Computed values

compound & space group & method & result \\
\hline
Co$_6$PdPt & Fm$\bar{3}$m & r2SCAN & magnetic moment per atom 1.58 μ_B/atom \\
YOI & P4/nmm & the Wannier-Mott model (on r2SCAN's masses and permittivity) & exciton binding energy E$_b$ (Wannier–Mott model) 0.186 eV; effective Bohr radius of the Mott-Wannier exciton 8.6 Å \\
Na$_2$Zn$_4$O$_5$ & C2/m & r2SCAN & G-modulus 39.2 GPa; modulus of elasticity 104 GPa \\
Pd6Au2B & P-3m1 & r2SCAN & magnetic moment per atom 0.00 μ_B/atom \\